| Compound | Space group | Theory | Result | lab value |
|---|---|---|---|---|
| rhombohedral LaNaS2 | R-3m | r2SCAN | mean linear thermal expansion coefficient at 300 K within the full quasi-harmonic approximation (r2SCAN) 21.7 ppm/K; r²SCAN fraction of the positive part of CTE(300 K) compensated by modes with γi < 0 1 % | - |
| trigonal Mg2P2Zn | P3m1 | r2SCAN | atomic volume 18.3 Å³/atom | - |
| Rb3TaSe4 | Pnma | r2SCAN+rVV10 with independent particles and HSE06's gap, at 589 nm | birefringence Δn at 589 nm for a photon energy below the direct gap 0.027; refractive index n at 589 nm (below the direct band gap) 2.24 | - |
| MgPtSi | Pnma | PBE | computed bandgap 0.00 eV | MgPtSi (phase not stated): band gap = 0 eV (a metal, no gap) |
| rhombohedral BaO3Te | R3m | r2SCAN, of the electrons alone, at long wavelengths | index of refraction (n) 2.183; n_max − n_min 0.148 | - |
| tetragonal BaPb4Se5 | I4/m | r2SCAN+rVV10 | magnetic moment per atom 0.00 μB per atom | - |
| orthorhombic perovskite O3OsSr | - | r2SCAN, from the optical spectrum | intraband plasma frequency 3.16 eV | - |
| cubic AsORh | P213 | r2SCAN+rVV10 | atomic volume 13.2 Å³/atom | - |